Calculated properties

* MgCl2(10-14), reaction Mg* + 2 Cl* + CH4(g) → Mg vacancy + MgCl(CH3)(g) + HCl(g) at a top Mg atom (originally bonded to 5 Cl), 1.56 nm² cell: rev-vdW-DF2//r2SCAN+rVV10 (remark: r2SCAN+rVV10 missed its lab check on which materials etch) ΔE_rxn per atom removed (overall reaction) 5.16 eV